Task: estimate the PBEsol on r²SCAN geometries result for vacancy-mediated Zn diffusion in titanium diboride in #191 (replacing titanium, with a titanium-site vacancy as its partner) (remark: not checked against measurements; may not be converged with the cell's size).
Answer: impurity–vacancy binding energy (positive if attractive) -0.05 eV

Task: estimate the RPBE on r²SCAN geometries result for Rh migration by the vacancy mechanism in CoSi2 in Fm-3m (starting from Rh on Si's site and a vacancy of Si, whose lowest pair has Rh moved to Co's site) (remark: not checked against measurements; the host rearranges differently round the pair and the lone vacancy).
Answer: impurity–vacancy binding energy (positive if attractive) 0.70 eV

Q: What does r2SCAN give for vacancy-mediated Zn diffusion in zirconium carbide in #225 (replacing carbon, with a carbon-site vacancy as its partner) (remark: not checked against measurements)?
A: The impurity–vacancy binding energy (positive if attractive) is 0.10 eV.

Task: estimate the optB86b-vdW on r²SCAN geometries result for vacancy-mediated Sc diffusion in hafnium carbide in #225 (replacing hafnium, with a hafnium-site vacancy as its partner) (remark: not checked against measurements).
Answer: impurity–vacancy binding energy (positive if attractive) 0.57 eV

Task: estimate the optB86b-vdW on r²SCAN geometries result for Y migration by the vacancy mechanism in NiSi2 in Fm-3m (on Ni's site, paired with a vacancy of Ni) (remark: not checked against measurements; the host rearranges differently round the pair and the lone vacancy; in the lowest pair an atom of Si has filled the Ni vacancy and left its own site empty).
Answer: impurity–vacancy binding energy (positive if attractive) 2.52 eV

Task: estimate the r2SCAN result for vacancy-mediated In diffusion in titanium silicon carbide in #194 (replacing silicon, with a silicon-site vacancy as its partner) (remark: not checked against measurements).
Answer: impurity–vacancy binding energy (positive if attractive) -0.04 eV

Task: estimate the r2SCAN result for vacancy-mediated Zr diffusion in ruthenium aluminide in #221 (replacing aluminum, with an aluminum-site vacancy as its partner) (remark: not checked against measurements; a structure wasn't relaxed in its final electronic state; the vacancy wasn't relaxed in its final electronic state; in the lowest pair an atom of Ru has filled the Al vacancy and left its own site empty).
Answer: impurity–vacancy binding energy (positive if attractive) 0.11 eV

Task: estimate the optB86b-vdW on r²SCAN geometries result for vacancy-mediated Pt diffusion in ScAl in #221 (replacing scandium, with a scandium-site vacancy as its partner) (remark: not checked against measurements; may not be converged with the cell's size).
Answer: impurity–vacancy binding energy (positive if attractive) 0.11 eV

Task: estimate the PBEsol on r²SCAN geometries result for vacancy-mediated vanadium diffusion in molybdenum phosphide in #187 (replacing molybdenum, with a molybdenum-site vacancy as its partner) (remark: not checked against measurements).
Answer: impurity–vacancy binding energy (positive if attractive) 0.00 eV

Task: estimate the optB86b-vdW on r²SCAN geometries result for La migration by the vacancy mechanism in Ti2AlC in P63/mmc (on Al's site, paired with a vacancy of Al) (remark: not checked against measurements).
Answer: impurity–vacancy binding energy (positive if attractive) 0.30 eV

Q: What does RPBE on r²SCAN geometries give for vacancy-mediated Cu diffusion in tantalum nitride in #189 (replacing tantalum, with a tantalum-site vacancy as its partner) (remark: not checked against measurements; may not be converged with the cell's size)?
A: The impurity–vacancy binding energy (positive if attractive) is -0.34 eV.

Q: What does optB86b-vdW on r²SCAN geometries give for vacancy-mediated Sb diffusion in zirconium disilicide in #63 (substitutional on the Si site, bound to V_Si, lattice parameters c < a < b) (remark: not checked against measurements)?
A: The impurity–vacancy binding energy (positive if attractive) is 0.24 eV.

Q: What does optB86b-vdW on r²SCAN geometries give for Mn migration by the vacancy mechanism in VN in P-6m2 (on V's site, paired with a vacancy of V) (remark: not checked against measurements)?
A: The impurity–vacancy binding energy (positive if attractive) is -0.08 eV.

Q: What does optB86b-vdW on r²SCAN geometries give for vacancy-mediated Be diffusion in hafnium nitride in #225 (replacing nitrogen, with a nitrogen-site vacancy as its partner) (remark: not checked against measurements)?
A: The impurity–vacancy binding energy (positive if attractive) is 0.23 eV.

Q: What does optB86b-vdW on r²SCAN geometries give for vacancy-mediated Li diffusion in niobium nitride in #187 (replacing niobium, with a niobium-site vacancy as its partner) (remark: not checked against measurements)?
A: The impurity–vacancy binding energy (positive if attractive) is 0.53 eV.

Task: estimate the RPBE on r²SCAN geometries result for vacancy-mediated Bi diffusion in Nb$_{4}$N$_{3}$ in #139 (replacing niobium, with a niobium-site vacancy as its partner) (remark: not checked against measurements; the host rearranges differently round the pair and the lone vacancy).
Answer: impurity–vacancy binding energy (positive if attractive) 1.78 eV